Calculated properties

| Crystal | Space group | Method | Mean atomic volume [A^3/atom] |
|---|---|---|---|
| CaMg$_3$Cd$_8$Te$_{12}$ | P1, triclinic | HSEsol | 34.5 |